| Crystal | System | Method | Remark | Incorporation energy at the lowest-energy site (relative to the isolated gas species, negative if bound, median of 5 supercells) [eV] |
|---|---|---|---|---|
| amorphous-phase Y2Si2O7 | one H2 molecule | r2SCAN on r2SCAN+rVV10 geometries | not checked against measurements; a learned potential made the glass | 0.03 |
| amorphous-phase GeSe | one H2 molecule | PBE0-D3(BJ) on r2SCAN+rVV10 geometries | not checked against measurements; a learned potential made the glass | -0.07 |
| amorphous-phase Zr2Al2O7 | one Kr atom | r2SCAN on r2SCAN+rVV10 geometries | not checked against measurements; a learned potential made the glass | 2.34 |
| BSG oxide with a 4:15 B-to-Si atomic ratio (simulation cell Si30B8O72) | one HF molecule | PBE0-D3(BJ) on r2SCAN+rVV10 geometries | not checked against measurements; the glass is a bond-switching model | -0.45 |